Computed values

## IrSi [Pnma], 0.2 at.% excess Ir
PBEsol + transition-state theory with r2SCAN vibrations results
remark: the same calculation in r2SCAN missed its lab check on diffusion in compounds; the perfect crystal would probably distort at 0 K; the crystal distorts easily, so it may depend on the cell; may not be converged with the cell's size; a lower path may exist
Arrhenius activation energy at 300 °C of the net-transport (not tracer) diffusivity of Ir (along b): 1.48 eV
log10 of the net-transport (not tracer) diffusivity of Ir in cm²/s at 100 °C (along b): -26.8
log10 of the net-transport (not tracer) diffusivity of Ir in cm²/s at 300 °C (along b): -19.9
log10 of the net-transport (not tracer) diffusivity of Ir in cm²/s at 400 °C (along b): -18.0